First-principles data

NbSi [Pnma] / r2SCAN+rVV10 / surface energy weighted by Wulff facet area fractions: 1.816 J/m² / fractional area of the dominant set of symmetry-equivalent faces on the Wulff polyhedron: 39 % / particle flatness (Wulff model): 1.07 / crystal elongation from the Wulff construction: 1.22 / equilibrium crystal shape (ECS) sphericity Ψ: 0.91 / formation energy E_f of 5 nm NPs: -0.380 eV per atom
Cd2UO5 [C2/c], (11-2) surface / r²SCAN (remark: perhaps lowered by a distortion) / surface formation energy: 0.69 J/m²
Dy-Cu-Al compound DyCuAl3 [I4mm, #107] / r²SCAN / shear modulus: 53 GPa / modulus of elasticity in tension: 134 GPa
CaO4Y [Cm, #8] / r2SCAN+rVV10 / volume: 13.7 Å^3/atom
Li2AgGa2 [R-3m], (0001) surface / r²SCAN / surface formation energy: 0.56 J/m²
In6WO12 [R-3], (21-31) surface / GGA-PBEsol (remark: perhaps lowered by a distortion) / surface formation energy: 0.89 J/m²
Sr-Ca-Pt compound SrCa3Pt [Pbcm, #57], (104)-oriented surface / r²SCAN / surface formation energy: 0.50 J/m²
Te3SeO8 [P-1] / r²SCAN / r2SCAN high-frequency relative permittivity: 4.73
Ni4Zn3Si (nickel zinc silicide) [P4/mmm, #123] / r²SCAN / net magnetization: 0.00 μB per atom
BNi5Si(112) surface [P4/mmm, #123] / r²SCAN / surface formation energy: 2.28 J/m²
Cs2NaAsBr6 [Fm-3m], anion: Br / r2SCAN+rVV10 / hydrolysis energy (forming HBr): 0.70 eV per H₂O
cubic CTi, no spin / r²SCAN / ρ_calc: 4.91 g/cc / cohesive energy per atom: 7.12 eV per atom / DOS at E_F: 0.123 per eV per atom; vs experimental value: CTi (Fm-3m): density 4.9 g/cm³ (whisker); CTi (rock salt, Fm-3m): cohesive energy 7.3 eV per atom
ZnMn3Te4 (zinc manganese telluride) [P-43m, #215] / r2SCAN+rVV10 / net magnetization: 0.00 μB per atom
Co-Pt compound Co13Pt3 [P-6m2, #187], interstitial nitrogen atom (N_i) / r²SCAN / binding energy for single-N insertion: -0.52 eV / relaxation volume of one N interstitial: 6.0 Å^3 / change in total magnetic moment of the cell on adding one N atom: -0.15 μB
bixbyite In2O3 [Ia-3] / HSE / computed smallest direct gap: 2.60 eV / computed fundamental gap including spin–orbit effects: 2.59 eV; vs experimental value: band gap 2.6 eV, band gap 2.72 eV (single crystal, indirect, optical absorption)
LiNi3O4 (lithium nickel oxide) [C2/m, #12], (001)-oriented surface, on: cation / r2SCAN+U / H2O adsorption energy (ΔE_ads) at a cationic metal or metalloid center: -0.61 eV / NH3 adsorption energy (ΔE_ads) at a cationic metal or metalloid center: -0.72 eV / relative energy of adsorption ΔE_ad(H2O) − ΔE_ad(NH3) at a surface metal or metalloid ion: 0.11 eV
Cs2NiO2 (cesium nickel oxide) [I4/mmm, #139], gap: HSE06, wavelength: 589, thickness: 500 / an independent-particle absorption spectrum (r2SCAN+U, shifted to HSE06's gap) / computed blueshift of the optical absorption onset from the electronic band gap: 0.03 eV / 589 nm refractive index: 1.80 / birefringence value (Δn) at λ = 589 nm: 0.269
BiP2S6Tl [P2_1, #4] / the study of doping limits (r2SCAN+rVV10, against HSE06's band edges) / n-type Fermi-level pinning position below the conduction band edge: 0.88 eV / E_pin(p-type) − E_VBM: 0.59 eV
Ag-Al compound Ag7Al3 [Pmmn, #59] / r²SCAN / volume: 16.5 Å^3/atom
NbO6SbTi [P1, #1] / r²SCAN / net magnetization: 0.00 μB per atom
Co7Ge8Te8W [P1, #1] / r²SCAN (remark: the magnetic order is undecided) / largest atom-resolved magnetic moment: 0.93 μB / J_s: 0.03 T / magnetic energy difference ΔE = E_other − E_FM (lowest-energy other order): 0.0 meV per magnetic atom
Ag16Be7Ge8VS32 [I-4] / r2SCANh / ρ_calc: 4.47 g/cc / formation energy with respect to competing phases: 26 meV atom⁻¹
V2O5 (vanadium oxide) [Pnma, #62] / r2SCAN+rVV10 / bulk modulus B: 53 GPa; vs experimental value: V2O5 (Pmmn): bulk modulus 50 GPa
U-Fe-Al compound UFe2Al10 [Cmcm, #63] / r²SCAN / ρ_calc: 5.16 g/cc / formation energy with respect to competing phases: -15 meV atom⁻¹ / cohesive energy per atom: 4.15 eV per atom / DOS at E_F: 0.45 per eV per atom
MgRuO4 [P2/c] / r²SCAN / computed smallest direct gap: 0.24 eV
LiMgSb (lithium magnesium antimonide) [F-43m, #216], (311)-oriented surface / r²SCAN / surface formation energy: 0.25 J/m²
Tb4Mg2Pd4H (terbium magnesium palladium hydride) [Amm2, #38], no spin / r²SCAN / ρ_calc: 8.19 g/cc / DOS at E_F: 0.698 per eV per atom
CaPd2Cu3 [P6/mmm], (11-21) surface / r²SCAN (remark: on (11−21), with the saddle 0.83 eV below the gas) / r2SCAN CO2(g) dissociative chemisorption barrier: 0.00 eV
ScMoB4 (scandium molybdenum boride) [Immm, #71] / r²SCAN / bulk modulus B: 256 GPa
B3KO9Sr4 [Ama2, #40] / derived from the study of a defect (r2SCAN, against HSE06's band edges), and from the study of self-trapping (r2SCAN, with the carrier's self-interaction removed) / hole-to-proton replacement energy: -0.82 eV
Tb-Ir-In compound Tb2Ir2In [C2/c, #15] / r²SCAN / ΔE_f: -0.87 eV per atom
Lu7Nb8CrC16 (lutetium niobium chromium carbide) [P-1, #2] / r²SCAN / volume: 12.3 Å^3/atom